Calculated properties

We ran GGA-PBEsol on CaTiS₃ [I4/mcm] and found that its mean atomic volume is 19.4 Å³ per atom.
We ran r²SCAN on MgScGa [Pnma] and found that its mean atomic volume is 20.0 Å³ per atom.